Computed values

Q: What does r2SCAN meta-GGA give for monoclinic K₄HgMo₃O₁₂ in C2/c, #15?
A: The theoretical band gap is 3.37 eV.

Task: estimate the r2SCAN+rVV10 result for the (101) surface of Au2SiS3 in P-1.
Answer: ionization energy 6.13 eV

Q: What does r2SCAN+U give for harmunite (CaFe₂O₄)?
A: The theoretical band gap is 1.89 eV.
Experiment gives it a band gap of 1.9 eV (p-type).

Task: estimate the HSE06 hybrid DFT result for Ga8Ti7RuO28 in P1.
Answer: net moment 0.00 μB/atom

Task: estimate the r2SCAN+rVV10 result for monoclinic NaSrBiO₃ in P2₁/c, #14.
Answer: bulk modulus 47 GPa

Q: What does GGA-PBEsol give for Sc2Tc3Ga in P63/mmc?
A: The net moment is 0.00 μB/atom.

Task: estimate the r2SCAN+rVV10 result for hexagonal CsTi₃InSn₄ in P6/mmm, #191.
Answer: density 6.37 g/cm³, energy above competing phases 149 meV/atom, cohesive energy 3.80 eV/atom and states at Fermi level 0.35 per eV per atom

Task: estimate the GGA-PBEsol result for hexagonal VW₃C₄ in P6₃mc, #186.
Answer: bulk modulus 381 GPa